[r²SCAN+rVV10] Yb-substituted m-phase HfO2 (P21/c) with an Yb cation fraction of 6.25% and a compensating O-vacancy fraction of 1.56%, cell and ions relaxed to zero stress, single Hf30Yb2O63 SQS cell: CN_eff(Yb) = 6.3, mean interatomic distance from Yb to its bonded neighbors = 2.209 Å, CN_eff(Hf) = 6.7, mean interatomic distance from Hf to its bonded neighbors = 2.125 Å, CN_eff(O) = 3.4, mean interatomic distance from O to its bonded neighbors = 2.129 Å